DFT results

Q: What does DFT-PBEsol give for a Na_Sr center (8-fold site) in LaMg4Sr3 (P4/mmm) (1 in every 12 substituted)?
A: The substitution energy E_sub is 0.57 eV.

Task: estimate the HSEsol result for Pd2Co3 (P6_3/mmc).
Answer: D(E) averaged from about 0.4 eV below to about 0.4 eV above E_F 0.351 states/eV per atom, spin polarization near E_F -34.12 % and largest atomic spin magnetic moment 2.243 μ_B

Task: estimate the DFT-HSE06 result for a S_N center in Mn6CN2 (P-31m) (1 in every 6 substituted).
Answer: D(E) averaged from about 0.4 eV below to about 0.4 eV above E_F 0.335 states/eV per atom, spin polarization near E_F -26.71 %, M_tot per cell 56 μ_B and largest atomic spin magnetic moment 3.194 μ_B

Q: What does PBEsol+D3(BJ) give for a Te_As center in In2AgAsS2 (I-4m2) (1 in every 5 substituted) (remark: doubtful: it includes the strain energy of another functional's geometry)?
A: The substitution energy E_sub is 0.60 eV.

Q: What does DFT-PBEsol give for the (010) facet of In3PSb2 (Cm) (film thickness 13.4 Å)?
A: The CBM depth below vacuum is 4.07 eV.

Q: What does DFT-r2SCAN give for PdPt4Ag3 (Amm2)?
A: The volume per atom is 15.8 Å³/atom.

Q: What does DFT-HSE06 give for a Br_Cl center in Ag2ClF2 (Fddd) (1 in every 6 substituted) (remark: doubtful: the cells may differ in a second way, such as a distortion that only some of them made, so their differences needn't come from the stated change)?
A: The D(E) averaged from about 0.4 eV below to about 0.4 eV above E_F is 0.315 states/eV per atom.

Task: estimate the WC result for the (110) surface of V8AlGe2 (C2/m) (7.9 Å film) (remark: doubtful: it includes the strain energy of another functional's geometry).
Answer: surface energy γ 2.89 J/m2

Q: What does MS-PBEl give for CdHg3Te4 (Amm2)?
A: The calculated band gap is 0.00 eV.

Q: What does DFT-r2SCAN give for SnCuTi2 (P4/mmm)?
A: The D(E) averaged from about 0.4 eV below to about 0.4 eV above E_F is 0.952 states/eV per atom.

Task: estimate the DFT-HSE06 result for Bi2UO6 (P-3m1).
Answer: volume per atom 13.7 Å³/atom

Q: What does DFT-r2SCAN give for the (111) facet of antifluorite Mg2Ge (film thickness 14.7 Å)?
A: The CBM depth below vacuum is 2.60 eV.

Task: estimate the DFT-r2SCAN result for KCNSe (P2_1/c).
Answer: heat of formation -0.44 eV per atom

Q: What does PET-MAD-S 1.6 (machine-learned potential) give for the (0001) surface of 9R Li (R-3m) (22.3 Å film)?
A: The surface energy γ is 0.52 J/m2.

Task: estimate the r2SCAN+rVV10 result for NiZn2Ba3O6 (C2).
Answer: volume per atom 16.5 Å³/atom

Task: estimate the DFT-HSE06 result for a V_Pd[0] center (next to 2 Au and 10 Pd) in AuPd8 (I4/mmm) (Au-rich environment, 27 atoms per supercell) (remark: doubtful: it includes the strain energy of another functional's geometry).
Answer: energy of formation 1.17 eV

Task: estimate the HISS result for Au substituting for Zn in BaIrNiZn (R3m) (1 in 8).
Answer: D(E) averaged from about 0.4 eV below to about 0.4 eV above E_F 0.357 states/eV per atom

Task: estimate the DFT-r2SCAN result for the (11-20) facet of Hf2CSe (R3m) (film thickness 5.1 Å).
Answer: CBM depth below vacuum 3.67 eV

Task: estimate the rVV10 result for Ga4In4Se7Te (P1).
Answer: a 4.025 angstrom, cell length b 6.977 angstrom and length of lattice vector c 16.98 angstrom

Q: What does SOGGA give for a Co_Pd[0] center in Ni2PdCo (Cm) (supercell of 36 atoms)?
A: The D(E) averaged from about 0.4 eV below to about 0.4 eV above E_F is 1.273 states/eV per atom, the spin polarization near E_F is -66.06 % and the largest atomic spin magnetic moment is 1.863 μ_B.

Q: What does MACE-MPA-0 (machine-learned potential) give for a neutral Pd vacancy (site 2 of 3) in Ba2LaPd4Sn3 (P-4m2) (30-atom cell, from the pure elements)?
A: The energy of formation is 1.16 eV.

Q: What does DFT-r2SCAN give for a (010) slab of Cu3GeO4 (~11 Å thick, indexed on the ordered crystal's axes, outermost O replaced by S)?
A: The WF is 5.36 eV.

Task: estimate the DFT-r2SCAN result for the (110) facet of FeMn2As (F-43m) (film thickness 8.0 Å) (remark: doubtful).
Answer: WF 4.39 eV

Q: What does r2SCAN+rVV10 give for a V_Nb[0] center (site 4 of 5) in Nb9Ta2 (C2/m) (Nb-rich environment, 33 atoms per supercell)?
A: The energy of formation is 3.12 eV.

Task: estimate the DFT (LDA) result for the (010) facet of Mo3Ti4 (Cm) (film thickness 7.9 Å).
Answer: WF 3.12 eV

Q: What does DFT-HSE06 give for Au2CdSiSe4 (Pmn21)?
A: The calculated band gap is 1.73 eV.

Q: What does DFT-r2SCAN give for a H_i[0] center in InAu8 (C2/m) (supercell of 27 atoms)?
A: The D(E) averaged from about 0.4 eV below to about 0.4 eV above E_F is 0.271 states/eV per atom.

Q: What does vdW-DF-C09 give for a P_Cu[0] center in Cu4LaAsP2 (P4/nmm) (supercell of 32 atoms)?
A: The D(E) averaged from about 0.4 eV below to about 0.4 eV above E_F is 0.226 states/eV per atom.

Q: What does r2SCAN+rVV10 give for PtMnSeS3 (Pm) (remark: not the ground state)?
A: The isotropic shear modulus μ (Hill approximation) is 24.59 GPa, the Young's modulus E in the Hill approximation is 60.98 GPa, the largest atomic spin magnetic moment is 3.236 μ_B, the formation energy referenced to the P2/m phases of MnPtSe4 and MnPtS4 is 4.221 meV per atom and the Poisson's ratio from the Hill-averaged bulk and shear moduli is 0.240.

Q: What does DFT-PBEsol give for CaH2PbO2Br2 (Cm)?
A: The softest optical mode frequency at q = 0 (negative if unstable) is 54.13 cm⁻¹.

Task: estimate the DFT-HSE06 result for GaPd5Mg (P4/mmm).
Answer: D(E) averaged from about 0.4 eV below to about 0.4 eV above E_F 0.294 states/eV per atom

Q: What does rev-vdW-DF2 give for a Na_Nb center (site 2 of 2) in NbSe2 (P6_3/mmc) (1 in every 12 substituted)?
A: The average distance from the dopant site to its 6 nearest neighbors is 3.043 angstrom and the relative change in volume per atom is 4.882 %.